r²SCAN run on zirconium mononitride [Fm-3m, cubic], Rh diffusion via vacancies, on N's site, paired with a vacancy of N finished: Bader charge of Rh (in the lowest state) = -1.81 e, magnetic moment of Rh (in the lowest state) = 0 μB, relaxation volume (in the lowest state) = 15.1 Å³, shortest Rh-Zr distance (in the lowest state) = 2.46 Å
RPBE run on single Ti adatom on 3% biaxially tensile-strained W(110) (remark: not checked against measurements) finished: hopping diffusion barrier in the easiest direction = 0.496 eV